First-principles data

* HfTa2Nb2C5(0 1 0) slab (Imm2), 6.7 Å thick film: PBEsol surface formation energy 1.76 J/m^2
* MgZnO2(0 1 0) slab (Cmmm), 3.9 Å thick film: rigid-ion Morse (force field) surface formation energy 3.03 J/m^2
* MgZn2S2Se(11-20) slab (P3m1), 5.9 Å thick film: PET-OMAD-S+D3(BJ) (machine-learned potential) surface formation energy 0.77 J/m^2
* SrAl2Si2 (P-3m1), (11-20) surface, 10.4 Å film: WC (remark: doubtful: it includes the strain energy of another functional's geometry) surface formation energy 0.91 J/m^2
* CoNiCu (Imm2), (100) surface, 6.2 Å film: PBEsol surface formation energy 2.49 J/m^2
* Cd4HgSSe4(11-20) slab (R3m), 8.6 Å thick film: PBEsol surface formation energy 0.30 J/m^2
* PdAuSn8 (C222), (100) surface, 9.9 Å film: PBE surface formation energy 0.56 J/m^2
* ScAl2N3(10-10) slab (P-3m1), 9.1 Å thick film: BLYP (remark: doubtful: it includes the strain energy of another functional's geometry) surface formation energy 1.12 J/m^2
* Li2AuNiO4 (I-4m2), (100) surface, 10.8 Å film: PW91 surface formation energy 0.34 J/m^2
* Zn5Se4Te(1 0 0) slab (I-4m2), 8.1 Å thick film: SevenNet-l3i5 (machine-learned potential) surface formation energy 0.31 J/m^2
* hcp Re(11-20) slab (P63/mmc), 6.9 Å thick film: r²SCAN (remark: doubtful: it includes the strain energy of another functional's geometry) surface formation energy 3.39 J/m^2
* Sn2GeSeTe2 (P3m1), (11-20) surface, 8.5 Å film: PET-MAD-S 1.6 (machine-learned potential) surface formation energy 0.23 J/m^2
* alpha-CdSO4(1 0 0) slab, 13.0 Å thick film: PBE+D3 (remark: doubtful: it includes the strain energy of another functional's geometry) surface formation energy 0.53 J/m^2
* Al2BAs3(11-20) slab (P3m1), 5.7 Å thick film: PET-MAD-S 1.6 (machine-learned potential) surface formation energy 0.66 J/m^2
* GaAl2PAs2(1 0 0) slab (I-4m2), 4.0 Å thick film: PBE surface formation energy 0.56 J/m^2
* Mg2ZnO3(0 0 1) slab (Immm), 9.1 Å thick film: rigid-ion Morse (force field) surface formation energy 1.99 J/m^2
* WGeSi(1 0 0) slab (C2/m), 8.3 Å thick film: PET-OMAD-S (machine-learned potential) surface formation energy 2.12 J/m^2
* CoNiSi4(11-20) slab (R-3m), 3.7 Å thick film: SevenNet-l3i5 (machine-learned potential) surface formation energy 1.51 J/m^2
* In2AlNP2(11-20) slab (P3m1), 5.8 Å thick film: RPBE (remark: doubtful: it includes the strain energy of another functional's geometry) surface formation energy 0.58 J/m^2
* A-type Ce2O3(0001) slab, 17.8 Å thick film: PBEsol surface formation energy 0.82 J/m^2
* RuO2(1 1 0) slab (I41/amd), 6.7 Å thick film: PBEsol surface formation energy 1.69 J/m^2
* WC-type VN(11-20) slab, 9.5 Å thick film: LDA surface formation energy 4.01 J/m^2
* brookite TiO2(0 1 0) slab (Pbca), 4.6 Å thick film: PET-OMAD-S (machine-learned potential) surface formation energy 0.76 J/m^2; vs expt.: TiO2 (brookite, Pbca): mean surface energy = 1 J/m² (calorimetry)
* hexagonal La2O3(0001) slab, 6.2 Å thick film: LDA (remark: doubtful: it includes the strain energy of another functional's geometry) surface formation energy 0.99 J/m^2
* Ti4SiPd (P-6m2), (11-20) surface, 9.0 Å film: PBE surface formation energy 1.86 J/m^2
* LaYO3(11-20) slab (P3m1), 5.7 Å thick film: PET-OMat-S (machine-learned potential) surface formation energy 1.11 J/m^2
* TiNiCu(1 1 0) slab (I4mm), 8.9 Å thick film: PBE surface formation energy 1.72 J/m^2
* BeCdZnSe3(11-20) slab (P3m1), 5.9 Å thick film: r²SCAN surface formation energy 0.34 J/m^2
* MnP-type PdGe (Pnma), (001) surface, 6.3 Å film: PET-OMat-S (machine-learned potential) surface formation energy 0.95 J/m^2
* WC-type MoN(11-20) slab (P-6m2), 12.8 Å thick film: PBEsol surface formation energy 2.25 J/m^2
* L12 Fe3Pd (Pm-3m), (111) surface, 4.3 Å film: WC (remark: doubtful: it includes the strain energy of another functional's geometry) surface formation energy 2.15 J/m^2
* B2 TiFe(1 1 0) slab, 8.2 Å thick film: MACE-MPA-0 (machine-learned potential) surface formation energy 2.42 J/m^2